CaO₆PtY₂ [P2₁/c] by r2SCAN → mean Ca Bader volume 10.7 Å^3, mean Y Bader volume 12.7 Å^3, mean Pt Bader volume 12.3 Å^3, mean O Bader volume 13.0 Å^3
AgO₆SiTe [C2/c] by HSE06 → theoretical lowest direct bandgap 2.18 eV, bandgap calculated with spin–orbit coupling (SOC) 2.10 eV